Computed values

A (11-20) slab of Mg2NiSi (space group P63/mmc) (6.1-Å-thick slab) was studied in MS-PBEl (remark: doubtful: it includes the strain energy of another functional's geometry), where its γ_surf equals 1.11 J m-2.
Within r²SCAN+SOC, a (100) slab of NbPt2 (space group Immm) (7.0-Å-thick slab) is found to have a work function φ of 4.60 eV.
A (010) slab of iron(II) niobate (FeNb2O6) (space group C2/m) (7.5-Å-thick slab) was studied in r2SCAN, where its maximum spin magnetic moment on a single atom equals 3.511 μ_B.
A thin (001)-oriented layer of SrNi2In2 (thickness: approx. 10 Å, indexing: ordered cell, substitution: Sn for outermost In) was studied in PBEsol, where its work function φ equals 4.44 eV.
The (10-10) surface of La3AgAl3Ge2 (space group P-62m) (18.9 Å film) was studied in PBEsol, where its calculated energy gap equals 0.00 eV.
Within r2SCAN, the (110) surface of Mn2As2O7 (space group C2/m) (15.7 Å film) (remark: not the ground state) is found to have an ionisation energy of 5.56 eV.
Within MS-PBEl, a Te-on-As substitution (Te_As) (site 4 of 4) in BiAs2S4 (space group P1) (1 out of 8) (remark: doubtful: it includes the strain energy of another functional's geometry) is found to have a substitution energy of 0.73 eV.
ZnGa3Al12 (space group P4/mmm) was studied in r²SCAN+D3(BJ), where its density of electronic states g(E) within roughly 0.4 eV on either side of the Fermi level equals 0.379 states/eV per atom.